{"formula": "isolated neutral Si–S diatomic system", "case": "spin-polarized (unrestricted), lowest state found", "xc": "scalar-relativistic r2SCAN", "⟨S²⟩ at 1.5 Å": 0.00, "⟨S²⟩ at 1.6 Å": 0.00}